Calculated properties

glassy Sn–Zn–W–O (23.8 at.% Sn, 9.3 at.% Zn, 2.5 at.% W and 64.4 at.% O); r2SCAN+rVV10 (remark: a learned potential made the glass); average O Born effective charge Z* -2.04 e; average Sn Born effective charge Z* 4.08 e; average W Born effective charge Z* 5.25 e; average Zn Born effective charge Z* 2.26 e
melt-quenched amorphous Ca₆Al₃Ga; r2SCAN (remark: a learned potential made the glass; this method failed its lab check); thermal conductivity at 100 K 1.29 W/(m·K); thermal conductivity at 150 K 1.81 W/(m·K); thermal conductivity at 200 K 2.31 W/(m·K); thermal conductivity at 250 K 2.81 W/(m·K); thermal conductivity at 400 K 4.30 W/(m·K); thermal conductivity at 500 K 5.32 W/(m·K)
amorphous Zn36Mg27Sn22In15 oxide; r2SCAN+rVV10 (remark: a learned potential made the glass; this method failed its lab check; its conductivities tend to be low); Allen–Feldman thermal conductivity κ_AF at T = 600 K 0.938 W/(m·K)
glassy Hf–Si–Ta–O (18.3 at.% Hf, 10.5 at.% Si, 3.9 at.% Ta and 67.3 at.% O); r2SCAN with HSE06's shift (remark: a learned potential made the glass); computed Tauc gap energy E_T 5.262 eV; n(633 nm) 1.875
glassy Si–Ca–B–Y–O–N (22.3 at.% Si, 9.7 at.% Ca, 6.7 at.% B, 3.4 at.% Y, 35.4 at.% O and 22.6 at.% N); r2SCAN with HSE06's shift (remark: a learned potential made the glass); computed Tauc gap energy E_T 4.955 eV; n(633 nm) 1.792
glassy InGeSe (atomic ratio In:Ge:Se = 6:5:89); r2SCAN+rVV10 (remark: a learned potential made the glass); constant-volume specific heat (harmonic approximation, 500 K) 0.303 kJ/(kg K); constant-volume specific heat (harmonic approximation, 600 K) 0.305 kJ/(kg K)
amorphous LaAlO3, interstitial C; HSE06 (remark: this method failed its lab check; a learned potential made the glass); site-to-site spread (1σ) of the (+2/-1) transition level above the valence band maximum 0.19 eV; site-to-site spread (1σ) of the (-1/-4) transition level above the valence band maximum 0.23 eV; site-to-site spread (1σ) of the (+2/-4) transition level above the valence band maximum 0.09 eV
amorphous B47N41C7H5 at 2.951 g/cm³; r2SCAN+rVV10 (remark: a learned potential made the glass); minimum thermal conductivity κ_min at 300 K from the Cahill model 2.0 W/(m·K); Cahill minimum lattice thermal conductivity κ_min at high temperature 4.6 W/(m·K); longitudinal wave velocity 13.0 km s⁻¹; shear wave speed 7.94 km s⁻¹